Simulation summary

formula; symmetry; system; method; E_form [eV]
Ti₂NbZn; I4/mmm, tetragonal; neutral titanium-on-zinc antisite, 36 atoms per supercell, pure elements as reference; MACE-MPA-0 (machine-learned potential); 0.83